Measurements on BaTiO3 (Pm-3m) find a density of 6.02 g/cm³ (cubic).
Task: estimate the r2SCAN result for cubic barium titanate.
Answer: crystallographic density D_x 6.08 g/cm3, energy relative to competing phases 9 meV atom⁻¹ and cohesive energy 6.43 eV per atom